Calculated properties

According to PBE0-D3(BJ)//ωB97X-D3(BJ), the protolytic elimination of HF from RuOF4 + HCOOH to form RuO(HCOO)F3 in the gas phase (remark: the same calculation in ωB97M-V missed its lab check on transition metals' reaction enthalpies) has a reaction enthalpy at 298 K of -17.0 kJ/mol.
At the PBEsol ΔSCF on r2SCAN geometries level, an added O atom (bonded to 1 Al at 1.86 Å and 2 Hf at 2.02 to 2.20 Å; 1.9 Å into the monoclinic HfO2(001) from the electrode's outer plane) at interstitial O (1.9 Å into the monoclinic HfO2(001) from the electrode's outer plane) in a stack of Ti3AlC(001)/m-HfO2(001)/Ti3AlC(001) stack (remark: atoms' shifts narrowly missed their lab check; one small model of the interface; the stack's own moments are left out; the oxide's binding energies are probably too high) shows a core-level O 1s binding energy (from the Fermi level, calibrated to one measured line) of 530.96 eV.
According to r2SCAN+rVV10, the band of the rock of CH3 bonded to C (the highest in wavenumber of 5 such; one mode per cell) at the reacting site after the step O-HfCl3* + tBuOH → O-HfCl2(OtBu)* + HCl (earlier: HfCl4 binds at O-H and loses Cl as HCl) on hydroxylated α-cristobalite SiO2(101) (single silanols, 4.9 OH/nm²) (lateral cell size 1.6 nm²) (remark: not checked against measurements; the product may have lower forms) has an infrared intensity (per cell, field normal to the surface) of 7.9 km/mol.
According to r2SCAN+rVV10 on rev-vdW-DF2 geometries, an ordered monolayer of the thiol C7H8S (R-SH → RS* + ½ H2, R = benzyl) on pristine (111) facet of Rh (remark: this kind of calculation missed its lab check) has a packing density with the lowest energy per molecule (out of 3.22, 4.02 and 4.6) of 3.22 molecules/nm².
According to r2SCAN with a full core hole, an O atom (neighbours In at 2.07 Å (which has 5 O), In at 2.13 Å (5 O), In at 2.17 Å (5 O), In at 2.42 Å (6 O); 3.99 Å from the defect) at an O vacancy (charge +2; the missing O was bonded to 2 In and 1 Zn; nearest metals Zn at 1.5 Å, In at 2.1 Å, Zn at 2.7 Å, In at 2.9 Å and Zn at 3.1 Å) in In-Zn-O in the amorphous phase (In:Zn at. ratio 2:1) (remark: such values missed their lab check; a learned potential made the glass) has a shift of the onset of the O K-edge absorption (relative to the same atom without the defect) of -0.45 eV and a shift of the centroid of the O K-edge absorption (relative to the same atom without the defect) of -0.24 eV.
According to HSE06 ΔSCF on r2SCAN+rVV10 geometries, a surface Hf atom (bonded to 6 O; 0.8 Å below the adsorbate-free surface's top heavy atom) beside intact adsorbed CO on clean m-HfO2(001) (surface concentration Γ = 0.95 nm⁻²) (remark: its lab check passed, but had no case like this; the surface is metastable, as it has a lower form; its calibration, in a metal, may not carry over; a bond of the surface opens; less sure for a transition metal in a compound) has a core-level Hf 4f7/2 binding energy (from the vacuum level of the adsorbate-free surface, calibrated to one measured line) of 22.29 eV.
According to rev-vdW-DF2//r2SCAN+rVV10, N2 on clean hexagonal La2O3(0001) (0.83 intact molecules per nm²) has an adsorption energy (negative if bound) of -0.18 eV.
At the TASK on r2SCAN geometries level, Zn2SnO4 (P4122) with Ta on 12.5% of the Sn sites (1.5×10²¹ cm⁻³) (periodic array of neutral dopants, at the undoped r2SCAN lattice, no spin-orbit coupling) (remark: not checked against measurements) shows a shift on doping of the lowest level into which the valence band edge splits of -0.210 eV, a spectral weight of the lowest level into which the valence band edge splits of 9 %, a shift on doping of the second-lowest level into which the valence band edge splits of -0.079 eV, a spectral weight of the second-lowest level into which the valence band edge splits of 55 %, a shift on doping of the third-lowest level into which the valence band edge splits of 0.015 eV and a spectral weight of the third-lowest level into which the valence band edge splits of 26 %.
At the HSE06 on r2SCAN geometries level, an O atom (bonded to 1 In and 3 Zn; 3.89 Å from the defect) at interstitial H (charge -1; as a hydroxyl; nearest metals Zn at 2.5 Å, Zn at 2.6 Å, Zn at 2.6 Å, Zn at 2.7 Å and In at 2.7 Å) in In-Zn-O in the amorphous phase (In:Zn at. ratio 1:5) (remark: such values missed their lab check; a learned potential made the glass; it may ionize in a larger cell; metals trap two of the electrons, and in HSE06 such forms are almost never as stable as charge +1; includes a lasting rearrangement of the glass) shows a quadrupole coupling C_Q of ¹⁷O of -2.81 MHz.
According to harmonic transition-state theory on RPBE//rev-vdW-DF2, the reaction cyclo[CH2CHCHCHCHCH]* → C6H6* + H* on Mo/Si-terminated tetragonal MoSi2(110) has a log10 of the forward rate constant in s⁻¹ (200 °C) of 9.6, a log10 of the forward rate constant in s⁻¹ (300 °C) of 10.6, a log10 of the forward rate constant in s⁻¹ (400 °C) of 11.3 and a log10 of the backward rate constant in s⁻¹ (300 °C, per site at unit coverages) of 4.6.
According to r2SCAN ΔSCF on r2SCAN+rVV10 geometries, a C atom (in C2H5Zn; bonded to 3 H and C) of the adsorbed product of the step Ge-H* + ZnEt2 → Ge-ZnEt* + C2H6 on germanium (100) surface in the 2×1 reconstruction with one hydrogen atom bonded to each dimer atom (surface concentration Γ = 0.78 nm⁻²) (remark: its lab check passed, but had no case like this; the product may have lower forms) has a core-level C 1s binding energy (from the vacuum level of the adsorbate-free surface, calibrated to one measured line) of 289.24 eV.
According to transition-state theory on PBEsol, a single Bi adatom at an A step (with a square microfacet) of Ti(0001) (remark: the same calculation in r2SCAN+rVV10 missed its lab check on barriers; only a scale, as the barrier is under 3 kT) has a rate per path of hopping on the terrace (25 °C) of 2.8e+11 s⁻¹, a rate per path of hopping on the terrace (100 °C) of 3.5e+11 s⁻¹, a rate per path of hopping on the terrace (250 °C) of 4.5e+11 s⁻¹ and a rate per path of hopping on the terrace (400 °C) of 5.2e+11 s⁻¹.
At the PBEsol level, Pd interstitial migration in zircon (ZrSiO4) (path: the lowest for long-range travel along one line, charge 0) (remark: a rival form or path lies close; not checked against measurements) shows a migration volume (positive if pressure raises the barrier) of -0.3 Å³, a slope of the migration barrier with tensile biaxial strain in the (001) plane of -3 meV/% and a slope of the migration barrier with tensile strain under uniaxial stress along [100] of -1 meV/%.
According to harmonic transition-state theory on rev-vdW-DF2, C2H4(ads) → CH2CH(ads) + H(ads) on Al-terminated NiAl(100) (remark: this method missed its lab check on barriers) has a log10 of the forward rate constant in s⁻¹ (200 °C) of 0.5, a log10 of the forward rate constant in s⁻¹ (300 °C) of 2.7, a log10 of the forward rate constant in s⁻¹ (400 °C) of 4.2, a log10 of the backward rate constant in s⁻¹ (300 °C, per site at unit coverages) of 2.7 and a log10 of the reaction probability per collision from the gas (300 °C) of 0.0.
At the G0W0@ωB97X-D3(BJ)//ωB97X-D3(BJ) level, gaseous MoCl3(NCMe)2 (name: bis(acetonitrile)trichloromolybdenum) (remark: not checked against measurements) shows a binding energy of occupied level 7 (counted from the highest, with levels of like energy grouped) of 10.5 eV, a binding energy of occupied level 8 (counted from the highest, with levels of like energy grouped) of 10.8 eV, a binding energy of occupied level 9 (counted from the highest, with levels of like energy grouped) of 10.9 eV, a binding energy of occupied level 10 (counted from the highest, with levels of like energy grouped) of 11.4 eV, a binding energy of occupied level 11 (counted from the highest, with levels of like energy grouped) of 11.6 eV and a binding energy of occupied level 12 (counted from the highest, with levels of like energy grouped) of 11.8 eV.
At the LAK on r2SCAN geometries level, In2O3 (Ia-3) with Br on 2.08% of the O sites (9.5×10²⁰ cm⁻³) (periodic array of neutral dopants, at the undoped r2SCAN lattice, no spin-orbit coupling) (remark: not checked against measurements) shows a Fermi level above the conduction band edge of 1.161 eV.
According to r2SCAN, S on C's site in C in Fd-3m (net spin 0 μB at charge 0 and 1 μB at charge -1) (remark: one charge would lose its carrier to a band) has a mass-weighted displacement ΔQ between the charge states (0/-1) of 0.55 amu^½ Å and a largest displacement of an atom between the charge states (0/-1) of 0.07 Å.
According to r2SCAN with a full core hole, an O atom (neighbours Zn at 2.09 Å (which has 4 O), In at 2.11 Å (5 O), Zn at 2.15 Å (5 O), In at 2.17 Å (6 O)) in In-Zn-O in the amorphous phase (In:Zn at. ratio 5:1) (pristine structure from quench run 3, 1 eV line broadening, absolute energy scale set by the measured peak of ZnO) (remark: such values missed their lab check; a learned potential made the glass) has an onset of the O K-edge absorption (where the cross-section reaches 0.25 Mb) of 531.51 eV, a centroid of the O K-edge absorption (over 528 to 548 eV) of 538.05 eV, a peak energy of the O K-edge absorption (1st of 2 peaks) of 534.0 eV and a peak energy of the O K-edge absorption (2nd of 2 peaks) of 536.5 eV.
According to LC-ωPBE-D3(BJ)/SMD//B3LYP-D4, the Si–N bond-breaking reaction of the SiCN model cluster Si(CH3)2(NH2)-NHSiH3 with HF and HCl in water (1 M pre-complexed etchant, +3 explicit H2O, associative route) (remark: this method missed its lab check; in ωB97M-V/SMD it lies below a neighboring minimum, so is no barrier from that side) has a Gibbs energy of the second transition state relative to the separated reactants (H transfer, 25 °C) of -41.2 kJ/mol.
According to r2SCAN + T-matrix and Boltzmann transport, Pt replacing Al in sapphire (Al2O3) (q = -3, Pt relaxed off-site, no electron–phonon scattering, defect density 1e20 cm⁻³, isotropic average) (remark: this method missed its lab check on dopants that give free carriers; the defect's scattering is probably a little low; may not be converged in the phonon mesh) has a lattice thermal conductivity at 200 K of 26.8 W/(m K), a lattice thermal conductivity at 400 K of 16.3 W/(m K) and a lattice thermal conductivity at 600 K of 12.2 W/(m K).
At the r2SCAN+rVV10 level, rock salt AlN with Li on 12.5% of the cation sites and Ta on 12.5% of the cation sites (stress-free, one quasi-random Al36Li6Ta6N48 cell) shows a volume per cation site of 17.42 Å³.
At the HSE06 on r2SCAN+rVV10 geometries level, selenium-doped 2H-MoTe2 (P63/mmc) at a doping level of 5.4×10²⁰ atoms/cm³ (2.08% Te-site substitution) (layered bulk crystal, periodic neutral dopants, pristine r2SCAN+rVV10 cell, no SOC) (remark: this method missed its lab check) shows a calculated change in the band gap on doping (between the host-like band edges) of 0.004 eV.
At the HSE06 level, Ga replacing P in InP (most stable geometry for each charge state) (remark: the same atoms are lower as another defect; the spin is unsure) shows a relaxation volume (charge +1, Fermi level at the valence band top) of 13.4 Å³, a relaxation volume (charge +1, Fermi level at the conduction band bottom) of 27.6 Å³, a slope of the formation energy with tensile biaxial strain in the (001) plane (charge +1, Fermi level at the valence band top) of -54 meV/% and a slope of the formation energy with tensile strain under uniaxial stress along [110] (charge +1, Fermi level at the valence band top) of -27 meV/%.
At the HSE06 ΔSCF on r2SCAN geometries level, Au replacing Zn in cubic ZnS (charge -1, atom: S with 3 Zn at 2.28 Å and 1 Au at 2.48 Å, 2.5 Å from the defect) (remark: such values missed their lab check, which had only other elements) shows a core-level S 2p binding-energy shift (relative to the perfect crystal) of -0.77 eV.